Computed values

TASK predicts that BeHgZnSe3 (space group Imm2) has a direction-averaged hole mass m_h (harmonic mean) of 0.325 m_0.
BLYP gives BaCd2C3N6 (space group No. 12) a direction-averaged hole mass m_h (harmonic mean) of 1.088 m_0 and a CdCN2–BaCN2 mixing energy (R-3m endmembers as reference) of 11.78 meV per atom.